Simulation summary

We ran PBEsol on KSe8 (No. 139) and found that its lowest optical phonon at the zone centre (negative if imaginary) is -79.51 cm⁻¹. We ran PBEsol+D3(BJ)-ATM+SOC on BaMgOPo (No. 186) and found that its lowest optical phonon at the zone centre (negative if imaginary) is 41.97 cm⁻¹. When AlB2-type magnesium diboride (strained +3% in shear between [1-100] and [11-20]) is calculated with PBEsol, the lowest optical phonon at the zone centre (negative if imaginary) is 329.3 cm⁻¹. When CGeSi4 (No. 156) is calculated with PET-OMAD-S (machine-learned potential), the lowest optical phonon at the zone centre (negative if imaginary) is 81.39 cm⁻¹.